Computed values

L10 HgPt was studied in the Boltzmann equation for a metal (r²SCAN, scaled by Ziman's formula, with PBEsol's spin-orbit correction), where its phonon contribution to the resistivity at 77 K from Ziman's formula with the r2SCAN functional and any spin-orbit coupling (SOC) correction equals 1.19 μΩ cm.